Sr2ZnAsBi (space group P2_1/m, monoclinic), Zn_{Bi} (q = 0), 30-atom cell, from the pure elements
functional: optB88-vdW
remark: doubtful: it includes the strain energy of another functional's geometry
E_form: 2.32 eV